Computed values

* Ge6S5Se (P-3m1): r2SCAN+SOC V/N 20.0 Å3/atom
* Ba2AgP (#166): TPSSh V/N 39.1 Å3/atom
* MgInGaTe4 (#82): DFT-HSE06 V/N 34.0 Å3/atom
* AlB3NAs3 (#6): DFT-r2SCAN V/N 14.0 Å3/atom
* TiIrRh2 (P4/mmm): HSEsol V/N 13.6 Å3/atom
* ZrTiNi2Ge4 (#99), P = 5 GPa: MACE-MPA-0 (machine-learned potential) V/N 15.0 Å3/atom
* K2MgHfTe4 (#121): PET-OMAD-S (machine-learned potential) V/N 33.3 Å3/atom
* AlIn3N2PAs (P1), -2% uniaxial strain along [001]: DFT-HSE06 V/N 18.7 Å3/atom